DFT results

Compound, Space group, System, Theory, Remark, Result
W2Nb, "Fd-3m, No. 227", -, r²SCAN+rVV10, -, density of states within about 0.2 eV of the Fermi energy 0.997 states/eV per atom
AlTlPAs, "I41md, No. 109", -, PBEsol+D3, -, density of states within about 0.2 eV of the Fermi energy 0.368 states/eV per atom
IrCsF6, "R-3m, No. 166", uniaxial [0001] strain of -0.75%, r2SCAN, "doubtful: the average over energy may be far from the value at the Fermi level itself, and can even change the other way", density of states within about 0.2 eV of the Fermi energy 0.981 states/eV per atom
Ru2NiAl, Fm-3m, -1% biaxial strain in the (001) plane, PBEsol, -, density of states within about 0.2 eV of the Fermi energy 1.127 states/eV per atom; average Fermi velocity 2.791 10⁵ m/s; total energy per atom referenced to zero strain 1.731 meV/atom; average of the two in-plane principal stresses (tension taken as positive) -2.082 GPa
CuY2Ge6, "Amm2, No. 38", uniaxial [010] strain of +1%, PBEsol, -, density of states within about 0.2 eV of the Fermi energy 0.231 states/eV per atom; total energy per atom referenced to zero strain 0.718 meV/atom; uniaxial tensile stress (negative in compression) 1.306 GPa
WC-type TaN, -, -, LDA, -, density of states within about 0.2 eV of the Fermi energy 0.040 states/eV per atom
MnGaB, Cmmm, -, SG4, -, density of states within about 0.2 eV of the Fermi energy 0.488 states/eV per atom
Pr2O3, "P-3m1, No. 164", -, PBEsol, -, density of states within about 0.2 eV of the Fermi energy 2.253 states/eV per atom; electron spin polarization in an energy window around E_F 100 %; largest atomic spin magnetic moment 1.857 μ_B
Pt4In3Sn, I4/mmm, -, PBEsol, -, density of states within about 0.2 eV of the Fermi energy 0.377 states/eV per atom; modulus of rigidity (Hill average) 15.37 GPa; Hill Young's modulus E_H 44.64 GPa; elastic constant C11 187.3 GPa; elastic constant C12 127.1 GPa; elastic constant C13 152.7 GPa
WTiCSi, "R3m, No. 160", -, LAK, -, density of states within about 0.2 eV of the Fermi energy 0.695 states/eV per atom; average Fermi velocity 3.927 10⁵ m/s
AlAu2Mg, "Fm-3m, No. 225", -, HSE06, -, density of states within about 0.2 eV of the Fermi energy 0.211 states/eV per atom; average Fermi velocity 16.13 10⁵ m/s
AlZr3O, "Cmcm, No. 63", +0.5% (001) biaxial strain, HSE06, -, density of states within about 0.2 eV of the Fermi energy 0.413 states/eV per atom; total energy per atom referenced to zero strain 0.680 meV/atom; average of the two in-plane principal stresses (tension taken as positive) 1.299 GPa
Fe2Ir4GaAl, P4/mmm, -, HSE06, -, density of states within about 0.2 eV of the Fermi energy 0.189 states/eV per atom; electron spin polarization in an energy window around E_F -11.63 %; largest atomic spin magnetic moment 3.705 μ_B
SnCuPd2, "P4/mmm, No. 123", -, LDA (VWN), -, density of states within about 0.2 eV of the Fermi energy 0.394 states/eV per atom; average Fermi velocity 6.781 10⁵ m/s
Al3CuPt4, "P2/m, No. 10", -, WC, -, density of states within about 0.2 eV of the Fermi energy 0.317 states/eV per atom
ZrHfI4Cl2, "C2, No. 5", -2% (001) biaxial strain, r²SCAN+D3(BJ), doubtful, density of states within about 0.2 eV of the Fermi energy 0.336 states/eV per atom
NiNbTa, "P4/nmm, No. 129", cell parameters taken from TaNbPd, PBEsol, -, density of states within about 0.2 eV of the Fermi energy 0.947 states/eV per atom
Mn2IrNi3Ga2, P-4m2, -, r2SCAN, -, density of states within about 0.2 eV of the Fermi energy 0.338 states/eV per atom; electron spin polarization in an energy window around E_F -7.59 %; largest atomic spin magnetic moment 3.739 μ_B; M_orb for the most magnetic atomic species 0.032 μ_B
LaMg2Ba, "Fm-3m, No. 225", cell parameters taken from CaMg2La, r2SCAN, -, density of states within about 0.2 eV of the Fermi energy 0.981 states/eV per atom; average Fermi velocity 3.703 10⁵ m/s
Ir6CrW, "P4/mmm, No. 123", -, MS2, -, density of states within about 0.2 eV of the Fermi energy 0.525 states/eV per atom; electron spin polarization in an energy window around E_F 37.54 %; largest atomic spin magnetic moment 2.245 μ_B
Ga2Co2Ge, "P-3m1, No. 164", +2% (0001) biaxial strain, LDA, -, density of states within about 0.2 eV of the Fermi energy 0.714 states/eV per atom
Zr2HfSTe5, "Cm, No. 8", -0.5% (001) biaxial strain, r²SCAN+rVV10, -, density of states within about 0.2 eV of the Fermi energy 0.179 states/eV per atom
Cu4Ti3SiGe, "P-6, No. 174", -, PBEsol, -, density of states within about 0.2 eV of the Fermi energy 0.479 states/eV per atom
CuAu3, "Pmmn, No. 59", +1.6% (001) biaxial strain, PBEsol, -, density of states within about 0.2 eV of the Fermi energy 0.320 states/eV per atom; total energy per atom referenced to zero strain 4.536 meV/atom; average of the two in-plane principal stresses (tension taken as positive) 2.294 GPa
Cu4AgAl2, "R3m, No. 160", -, PBEsol, -, density of states within about 0.2 eV of the Fermi energy 0.273 states/eV per atom
Ti6Si2BC, C2/m, +2% biaxial strain in the (001) plane, TM, -, density of states within about 0.2 eV of the Fermi energy 0.677 states/eV per atom
GaB4As3P2, "R3m, No. 160", -, PBEsol, -, density of states within about 0.2 eV of the Fermi energy 0.133 states/eV per atom
CdCa5, "C2/m, No. 12", -, HSE06, doubtful: it relaxed to a cell whose proportions differ from the given one's by over 8%, density of states within about 0.2 eV of the Fermi energy 0.782 states/eV per atom
HfSb, "P63/mmc, No. 194", -, BEEF-vdW, -, density of states within about 0.2 eV of the Fermi energy 0.375 states/eV per atom
γ-SnCu3, "Fm-3m, No. 225", under 16 GPa pressure, r2SCAN, -, density of states within about 0.2 eV of the Fermi energy 0.185 states/eV per atom; average Fermi velocity 13.59 10⁵ m/s
PbLu3C, "Pm-3m, No. 221", cell parameters taken from Lu3SnC, LDA, -, density of states within about 0.2 eV of the Fermi energy 0.388 states/eV per atom
CoCa8, "Fm-3m, No. 225", uniaxial [110] strain of -1.5%, GAM, doubtful, density of states within about 0.2 eV of the Fermi energy 0.926 states/eV per atom